DFT results

| Crystal | Symmetry | System | Theory | Remark | Result |
|---|---|---|---|---|---|
| Os1 P1 Ti1 | P-62m | (10-10) biaxial strain, ε∥ = -3%, ε⊥ = 0 | r2SCAN | doubtful | energy relative to the unstrained cell 50.55 meV/atom |
| Zn2SSe | R3m | - | PBEsol | - | lattice constant a 3.887 Å; lattice constant c 19.06 Å; density 4.828 g/cm³; mean distance to the nearest neighbour 2.350 Å |